First-principles data

Calculations on the reactant complex of the gas-phase ligand exchange AlH(CH3)Cl + BH3 → AlH2Cl + BH2CH3 (singlet) with ωB97X-D3(BJ) yield an entropy minus the summed entropies of the isolated reactants, all at 1 bar and 298 K of -147.4 J/(mol K), a r_Al–B (extra reactant–reactant bond) of 2.15 Å, a Mayer bond order of the additional Al–B bond between the two reactants of 0.39, a r_H–B (extra reactant–reactant bond) of 1.28 Å, a Mayer bond order of the additional H–B bond between the two reactants of 0.53 and a net charge of the first reactant fragment from Hirshfeld population analysis of 0.18 e.
With ωB97X-D3(BJ), we obtain for an intermediate of the gas-phase silylation Pt(CH3)2(cod) + SiH2Cl2 → Pt(SiHCl2)(CH3)(cod) + CH4 (singlet, whose only reacting bonds are the old Pt-C and the new Pt-Si; cod: 1,5-cyclooctadiene) an entropy minus the summed entropies of the isolated reactants, all at 1 bar and 298 K of -183.9 J/(mol K), a r_Pt–H (extra reactant–reactant bond) of 1.61 Å, a Mayer bond order of the additional Pt–H bond between the two reactants of 0.73 and a net charge of the first reactant fragment from Hirshfeld population analysis of 0.23 e.
Calculations on the product complex (PC) for the abstraction TiF$_{4}$(g) + GeH$_{3}$(g) → TiF$_{3}$(g) + GeH$_{3}$F(g) (doublet state) with ωB97X-D3(BJ) yield an entropy minus the summed entropies of the isolated reactants, all at 1 bar and 298 K of -124.7 J/(mol K), a net charge of the first reactant fragment from Hirshfeld population analysis of -0.36 e and a net unpaired spin population on the atoms from the first reactant of 0.99.
With ωB97X-D3(BJ), we obtain for the reactant complex of the gas-phase abstraction Ru(Me-amd)2(CO)2 + OH → Ru(CH3NC(CH3)NCH2)(Me-amd)(CO)2 + H2O (doublet; Me-amd: N,N'-dimethylacetamidinate) an entropy minus the summed entropies of the isolated reactants, all at 1 bar and 298 K of -129.8 J/(mol K), a r_N–O (extra reactant–reactant bond) of 2.28 Å, a Mayer bond order of the additional N–O bond between the two reactants of 0.27, a net charge of the first reactant fragment from Hirshfeld population analysis of 0.16 e and a net unpaired spin population on the atoms from the first reactant of 0.26.
Calculations on the product complex of the gas-phase ligand exchange Cu(iPr-amd) + BCl3 → CuCl + BCl2N(C(CH3)(NCH(CH3)2))(CH(CH3)2) (singlet; iPr-amd: N,N'-diisopropylacetamidinate) with ωB97X-D3(BJ) yield an entropy minus the summed entropies of the isolated reactants, all at 1 bar and 298 K of -174.1 J/(mol K), a r_Cu–Cl (extra reactant–reactant bond) of 2.22 Å, a Mayer bond order of the additional Cu–Cl bond between the two reactants of 0.56 and a net charge of the first reactant fragment from Hirshfeld population analysis of 0.54 e.
With ωB97X-D3(BJ), we obtain for the reactant complex of the gas-phase protolysis SiF(OCH3)3 + HF → SiF2(OCH3)2 + CH3OH (singlet) an entropy minus the summed entropies of the isolated reactants, all at 1 bar and 298 K of -116.1 J/(mol K) and a net charge of the first reactant fragment from Hirshfeld population analysis of 0.12 e.
Calculations on the encounter complex of InCl$_{3}$ and SiHCl preceding the gas-phase insertion that yields In(SiHCl$_{2}$)Cl$_{2}$ (singlet state) with ωB97X-D3(BJ) yield an entropy minus the summed entropies of the isolated reactants, all at 1 bar and 298 K of -162.1 J/(mol K), a r_In–Cl (extra reactant–reactant bond) of 2.47 Å, a Mayer bond order of the additional In–Cl bond between the two reactants of 0.54 and a net charge of the first reactant fragment from Hirshfeld population analysis of 0.01 e.
Calculations on the reactant complex of the gas-phase ligand exchange Mo(CH2CHCH2)Cp(CO)2 + AlH(CH3)2 → MoHCp(CO)2 + Al(CH2CHCH2)(CH3)2 (singlet state) with ωB97X-D3(BJ) yield an entropy minus the summed entropies of the isolated reactants, all at 1 bar and 298 K of -171.6 J/(mol K), a r_O–Al (extra reactant–reactant bond) of 2.08 Å, a Mayer bond order of the additional O–Al bond between the two reactants of 0.34 and a net charge of the first reactant fragment from Hirshfeld population analysis of 0.26 e.
With ωB97X-D3(BJ), we obtain for the pre-reactive complex for the protonolysis reaction MoI$_{4}$ + HCOOH → Mo(HCOO)I$_{3}$ + HI in the gas phase (S = 1) an entropy minus the summed entropies of the isolated reactants, all at 1 bar and 298 K of -147.5 J/(mol K), a net charge of the first reactant fragment from Hirshfeld population analysis of -0.15 e and a net unpaired spin population on the atoms from the first reactant of 1.96.
Calculations on the product complex of the gas-phase ligand exchange Ti(CH3)2Cp2 + Zn(C2H5)2 → Ti(C2H5)(CH3)Cp2 + Zn(C2H5)(CH3) (singlet state) with ωB97X-D3(BJ) yield an entropy minus the summed entropies of the isolated reactants, all at 1 bar and 298 K of -184.3 J/(mol K) and a net charge of the first reactant fragment from Hirshfeld population analysis of -0.06 e.
With ωB97X-D3(BJ), we obtain for the reactant complex of the gas-phase oxidative addition Ru(C2H5)Cp(CO) + HF → RuH(C2H5)CpF(CO) (singlet state) an entropy minus the summed entropies of the isolated reactants, all at 1 bar and 298 K of -128.4 J/(mol K) and a net charge of the first reactant fragment from Hirshfeld population analysis of 0.11 e.
With ωB97X-D3(BJ), we obtain for the reactant complex of the gas-phase oxygen transfer Ir(EtCp)(CO) + N2O → IrO(EtCp)(CO) + N2 (S = 1) an entropy minus the summed entropies of the isolated reactants, all at 1 bar and 298 K of -158.1 J/(mol K), a r_Ir–N (extra reactant–reactant bond) of 2.05 Å, a Mayer bond order of the additional Ir–N bond between the two reactants of 0.65, a net charge of the first reactant fragment from Hirshfeld population analysis of 0.35 e and a net unpaired spin population on the atoms from the first reactant of 1.07.